First-principles data

Formula	Symmetry	Method	Downward DMC correction to the cohesive energy [eV/atom]
ZrI2 (zirconium diiodide)	R3m	derived from diffusion Monte Carlo on cohesion (with LDA's fixed nodes, against r2SCAN+rVV10)	0.02
BeH2 (beryllium hydride)	I-42d	derived from diffusion Monte Carlo on cohesion (with LDA's fixed nodes, against r2SCAN)	0.12
ScOCl (scandium oxychloride)	Pmmn	derived from diffusion Monte Carlo on cohesion (with LDA's fixed nodes, against r2SCAN+rVV10)	0.27
BaCa2Sb2	P-3m1	derived from diffusion Monte Carlo on cohesion (with LDA's fixed nodes, against r2SCAN+rVV10)	0.33
TeSe2	C2	derived from diffusion Monte Carlo on cohesion (with LDA's fixed nodes, against r2SCAN+rVV10)	0.21
(ClO2F)(ClF)	P1	derived from diffusion Monte Carlo on cohesion (with LDA's fixed nodes, against r2SCAN+rVV10)	0.33
RbIO3 (rubidium iodate)	R3m	derived from diffusion Monte Carlo on cohesion (with LDA's fixed nodes, against r2SCAN+rVV10)	0.20
ClF3	Imm2	derived from diffusion Monte Carlo on cohesion (with LDA's fixed nodes, against r2SCAN+rVV10)	0.26
NaCl-type potassium hydride	-	derived from diffusion Monte Carlo on cohesion (with LDA's fixed nodes, against r2SCAN)	-0.04
Sc2SeS2	Immm	derived from diffusion Monte Carlo on cohesion (with LDA's fixed nodes, against r2SCAN+rVV10)	0.34
IOF3 (iodosyl trifluoride)	Cm	derived from diffusion Monte Carlo on cohesion (with LDA's fixed nodes, against r2SCAN+rVV10)	0.23